First-principles data

| compound | symmetry | method | density of states within about 0.4 eV of the Fermi energy [states/eV per atom] |
|---|---|---|---|
| tetragonal Pd$_2$La$_2$PAsO$_2$ | P4mm, tetragonal | r2SCAN+D3(BJ)+SOC | 0.378 |
| tetragonal AlTiN$_2$ | I$\bar{4}$2d, tetragonal | HISS+SOC | 0.364 |